DFT results

We ran r2SCAN+rVV10 on the band of the wag of CH2 bonded to C and two Ru (mixed with the twist of CH2 bonded to C and two Ru; the higher in wavenumber of 2 such; one mode per cell) at the reacting site after the step Et* → CH2=CH2* + H* (earlier: Et is adsorbed alone) on pristine Ru(0001) slab (computational cell 1.0 nm² in area) (remark: not checked against measurements; the product may have lower forms) and found that its absolute IR intensity A per cell (E-field perpendicular to the surface) is 0.1 km/mol.
We ran PBEsol on the band of the O-H stretch of OH bonded to Si (one mode per cell) at the reacting site before the step O-H* + SiMe3(NMe2) → O-SiMe3* + HNMe2 on α-cristobalite SiO2(101) with 2.4 OSiMe3 and 2.4 OH per nm² (1.6 nm² cell) (remark: not checked against measurements; one of several forms of this termination) and found that its absolute IR intensity A per cell (E-field perpendicular to the surface) is 4.0 km/mol.
We ran rev-vdW-DF2 on the band of the scissor of NH2 bonded to Mo (one mode per cell) at the reacting site after the step N-MoF5* + NH3 → N-MoF4(NH2)* + HF (earlier: MoF6 binds at N-H and loses F as HF; one surface proton had also moved) on (0001) face of beta-Si3N4 carrying 6.0 NH2 sites and 6.0 NH sites per nm² (computational cell 1.5 nm² in area) (remark: not checked against measurements; the product may have lower forms) and found that its absolute IR intensity A per cell (E-field perpendicular to the surface) is 10 km/mol.
We ran rev-vdW-DF2 on the band of the bend of CH bonded to two C (mixed with the bend of CH bonded to two C and Hf; the 7th highest in wavenumber of 7 such; one mode per cell) at the reacting site after the step O-H* + Hf(MeCp)2Me(OMe) → O-Hf(MeCp)2(OMe)* + CH4 on hydroxylated α-Al2O3(0001) surface with 15.3 bridging OH groups per nm² (computational cell 1.4 nm² in area) (remark: not checked against measurements; the product may have lower forms) and found that its absolute IR intensity A per cell (E-field perpendicular to the surface) is 4.4 km/mol.
We ran rev-vdW-DF2 on the band of the Si-Cl stretch of Cl bonded to Si (mixed with the motion of the slab's own bonds; one mode per cell) at the reacting site after the step BCl3(g) → BCl2* + Cl* (at two bonded surface atoms (bare Si and bare Si)) on otherwise H-terminated Si(110) (computational cell 1.3 nm² in area) (remark: not checked against measurements; the product may have lower forms) and found that its absolute IR intensity A per cell (E-field perpendicular to the surface) is 6.3 km/mol.
We ran PBEsol on the band of the Al-N stretch of NH2 bonded to Al and Hf (one mode per cell) at the reacting site before the step N-H* + N-Hf(NH2)3* → (N)2Hf(NH2)2* + NH3 (earlier: HfCl4 binds at N-H and loses Cl as HCl, then NH3 replaces the grafted group's Cl with NH2, releasing HCl (three times)) on AlN(10-10) with 1 ML NH2 atop surface Al and 1 ML H atop surface N (one per site) (computational cell 0.9 nm² in area) (remark: not checked against measurements; another conformer than in r2SCAN+rVV10) and found that its absolute IR intensity A per cell (E-field perpendicular to the surface) is 1.3 km/mol.
When the band of the umbrella of CH3 bonded to C (mixed with the antisymmetric deformation of CH3 bonded to C; the lower in wavenumber of 2 such; one mode per cell) at the reacting site before the step Et* + H* → C2H6 (earlier: C2H6 dissociates at a bond to H) on pristine Mo(110) slab (computational cell 1.1 nm² in area) is calculated with r2SCAN+rVV10 (remark: not checked against measurements), the absolute IR intensity A per cell (E-field perpendicular to the surface) is 3.4 km/mol.
When the band of the antisymmetric C-H stretch of CH3 bonded to Sn (4 modes per cell) at the reacting site after the step O-SnMe3* + H2O → O-SnMe2(OH)* + CH4 (earlier: SnMe4 binds at O-H and loses Me as CH4) on OH-terminated amorphous InGaZnO4 (6.9 OH nm⁻²) (computational cell 1.2 nm² in area) is calculated with PBEsol (remark: not checked against measurements; one small patch, and a learned potential made the glass; another conformer than in r2SCAN+rVV10; the product may have lower forms), the absolute IR intensity A per cell (E-field perpendicular to the surface) is 1.4 km/mol.
When the band of the Al-Mo stretch of Mo bonded to three Al, two Cl and two O (mixed with the motion of the slab's own bonds; one mode per cell) at the reacting site after the step MoO2Cl2 → MoO2Cl* + Cl* on pristine Al(111) slab (computational cell 1.1 nm² in area) is calculated with PBEsol (remark: not checked against measurements; the product may have lower forms; less sure, as it couples to atoms that were held), the absolute IR intensity A per cell (E-field perpendicular to the surface) is 0.4 km/mol.
When the band of the bend of OH bonded to two Hf (the 3rd highest in wavenumber of 4 such; one mode per cell) at the reacting site after the step O-H* + SiH3(NSi2H6) → O-SiH3* + disilazane on hydroxylated (-111) face of monoclinic-phase HfO2 with singly coordinated OH at 2.3 nm⁻² and bridging OH at 2.3 nm⁻² (computational cell 1.3 nm² in area) is calculated with r2SCAN+rVV10 (remark: not checked against measurements; the product may have lower forms), the absolute IR intensity A per cell (E-field perpendicular to the surface) is 12 km/mol.